compound  symmetry  case  theory  remark  result
Cu2CdGeTe4  I-42m  Pt substituting for Cd, 1 in 4  LDA  -  calculated occupied-unoccupied gap 0.000 eV
orthorhombic Na₃PuO₄  Fmmm  Ce_Pu center, 1 in every 4 substituted  HSE06  -  calculated occupied-unoccupied gap 1.134 eV; total magnetic moment per cell 8 Bohr magnetons; maximum site-projected spin moment 3.276 Bohr magnetons
hexagonal Mo₃VTe₈  P6̄m2  Sb_Te center (site 3 of 4), 1 in every 24 substituted  LDA  doubtful: the moment doesn't fit the electron count, so bands are partly filled on this k-mesh  calculated occupied-unoccupied gap 0.000 eV
CaMgP  I4/mmm  Zn substituting for Mg, 1 in 10  HSE06  -  calculated occupied-unoccupied gap 0.110 eV
monoclinic SiGe₅N₈  Pm  V_Ge× center (site 3 of 5), 28 atoms per supercell  HSEsol  -  calculated occupied-unoccupied gap 1.337 eV; total magnetic moment per cell 4 Bohr magnetons; maximum site-projected spin moment 0.625 Bohr magnetons
MgHfPt2Bi2  Fdd2  Nb substituting for Hf, 1 in 4  LDA  -  calculated occupied-unoccupied gap 0.000 eV
RbAu3Si  R3  neutral Kr interstitial, 35-atom cell  HSE06  -  calculated occupied-unoccupied gap 0.000 eV
rhombohedral In₂Ga₅As₆Sb  R3m  Ga_As× center (site 4 of 6), 42 atoms per supercell  r²SCAN  doubtful: the moment doesn't fit the electron count, so bands are partly filled on this k-mesh  calculated occupied-unoccupied gap 0.000 eV
monoclinic Sn₄GeS₄Se  Cm  V_S× center (site 2 of 4), 30 atoms per supercell  HSE06  -  calculated occupied-unoccupied gap 0.000 eV
tetragonal In₅NAs₄  I4̄  -  vdW-DF2  -  calculated occupied-unoccupied gap 0.000 eV
orthorhombic Sr₂BN₂F  Pnma  S_N center (6-fold site), 1 in every 16 substituted  r2SCAN+D4  -  calculated occupied-unoccupied gap 1.193 eV
wurtzite-stannite Ag₂HgSnSe₄  -  Al_Sn center, 1 in every 4 substituted  LDA  -  calculated occupied-unoccupied gap 0.000 eV
tetragonal Sc₆GaN₇  I4/mmm  C_N center (site 1 of 4), C doping level: 14.3%  HSE06  doubtful: the moment doesn't fit the electron count, so bands are partly filled on this k-mesh  calculated occupied-unoccupied gap 0.000 eV; total magnetic moment per cell 0.719 Bohr magnetons; maximum site-projected spin moment 0.227 Bohr magnetons
orthorhombic Sc₂SSe₂  Immm  As_Se center, As doping level: 4.17%  HSE06  doubtful: the cells may be in different spin or electronic states, so their differences needn't come from the stated change  calculated occupied-unoccupied gap 0.000 eV
tetragonal SrCu₂B₂O₆  I4/mcm  Fᵢ× center, 44 atoms per supercell  HISS  not the ground state  calculated occupied-unoccupied gap 0.663 eV; total magnetic moment per cell 7 Bohr magnetons; maximum site-projected spin moment 0.804 Bohr magnetons
tetragonal IrRh₅S₈  I4̄m2  -  optB88-vdW  -  calculated occupied-unoccupied gap 0.000 eV
triclinic Nb₃Se₅  P1  -  optB88-vdW  -  calculated occupied-unoccupied gap 0.000 eV
2H-tin disulfide  P3̄m1  Ta_Sn center, 1 in every 9 substituted  r2SCAN+rVV10  -  calculated occupied-unoccupied gap 0.000 eV
orthorhombic antiperovskite Sr₃SiO  -  P_O center, P doping level: 25%  HSE06  -  calculated occupied-unoccupied gap 0.000 eV
Ca2Nb2O7  Fd-3m  C substituting for O (next to 4 Ca), 1 in 28  HSE06  -  calculated occupied-unoccupied gap 0.497 eV; total magnetic moment per cell 2 Bohr magnetons; maximum site-projected spin moment 0.761 Bohr magnetons
Cu2GaAlSe4  I-42m  -  PBEsol+D3(BJ)  -  calculated occupied-unoccupied gap 0.142 eV
monoclinic SnGeSi₄  Pm  B_Si center (site 4 of 8), 1 in every 16 substituted  HSE06  -  calculated occupied-unoccupied gap 0.000 eV
ramsdellite-type titanium dioxide  -  Ca_Ti center, Ca doping level: 25%  HSE06  -  calculated occupied-unoccupied gap 1.873 eV; total magnetic moment per cell 2 Bohr magnetons; maximum site-projected spin moment 0.946 Bohr magnetons
Ga3Al2As3Sb2  Imm2  neutral As interstitial, 30-atom cell  PBEsol  -  calculated occupied-unoccupied gap 0.000 eV
α-cristobalite SiO2  P41212  Pb substituting for Si, 1 in 8  HSE06  -  calculated occupied-unoccupied gap 4.392 eV
triclinic InClBr₂  P1  Te_Cl center (site 2 of 2), 1 in every 8 substituted  HSE06+D3(BJ)  -  calculated occupied-unoccupied gap 1.690 eV; total magnetic moment per cell 1 Bohr magnetons; maximum site-projected spin moment 0.610 Bohr magnetons
Sn3Ge8Si  P3m1  As substituting for Si, 1 in 4  HSE12  -  calculated occupied-unoccupied gap 0.000 eV
GaAl3N2P2  Cm  S substituting for N (next to 3 Al and 1 Ga), 1 in 8  PBEsol  -  calculated occupied-unoccupied gap 0.000 eV
orthorhombic B₄P₃Sb  Amm2  Fᵢ× center, 64 atoms per supercell  PBEsol  -  calculated occupied-unoccupied gap 0.000 eV; calculated largest spacing between adjacent energy levels near the Fermi level 0.248 eV
In3NP2  P3m1  under +0.8% of biaxial strain in the (0001) plane ({111} on the underlying cubic axes)  r²SCAN  -  calculated occupied-unoccupied gap 0.000 eV
monoclinic InAl₂Sb₃  Pm  Sb_In× center (site 2 of 2), 48 atoms per supercell  CAM-B3LYP  -  calculated occupied-unoccupied gap 2.747 eV
wolframite-type scandium tantalate  -  C_O center (next to 2 Sc and 1 Ta), 1 in every 16 substituted  HSE06  -  calculated occupied-unoccupied gap 2.313 eV; total magnetic moment per cell 2 Bohr magnetons; maximum site-projected spin moment 1.073 Bohr magnetons